Computed values

Within DFT (PBEsol), the (110) face of Co in #225 (8.6 Å film) is found to have a mean distance to the nearest neighbour of 2.357 Å, a distance between the film's outermost nuclei of 7.122 Å and a shortest distance between two atoms of 2.329 Å.

Within DFT (PBEsol), the (110) face of ruthenium germanide (RuGe) in #221 (12.7 Å film) is found to have a mean distance to the nearest neighbour of 2.545 Å, a distance between the film's outermost nuclei of 10.85 Å and a shortest distance between two atoms of 2.482 Å.

Within rVV10, a sheet of tungsten telluride (WTe₂) in #160 (2 layers) is found to have a mean distance to the nearest neighbour of 2.767 Å, a height between the outermost atoms of 10.82 Å and a mean spacing of the layers of 7.163 Å.

Within DFT (PBEsol), the (10-10) surface of L11 NiCu in R-3m (4.3 Å film) is found to have a mean distance to the nearest neighbour of 2.369 Å, a distance between the film's outermost nuclei of 3.363 Å and a shortest distance between two atoms of 2.336 Å.